formula & space group & method & average QTAIM atomic volume of Sr [Å^3] & average QTAIM atomic volume of Pd [Å^3] & average QTAIM atomic volume of Al [Å^3] \\
\hline
monoclinic Al₈Pd₂Sr & C2/m & DFT (r2SCAN) & 18.4 & 32.5 & 14.5 \\